Computed values

Q: What does PBEsol give for Au₄In₃Sb₃ [P3m1, #156]?
A: The ΔH_f is -0.1 eV atom⁻¹.

Q: What does WC give for VMo2S4 [C2/m]?
A: The net magnetic moment μ is 0.3 μB per atom.